Simulation summary

Within r2SCAN, the (101) facet of W3B2 (P4/mbm, no. 127) (8.4 Å film) is found to have an E_vac − EF of 4.22 eV.
Within SCAN+rVV10, the (11-20) surface of Au2GeSb (R-3m) (7.9 Å film) is found to have an E_vac − EF of 4.80 eV.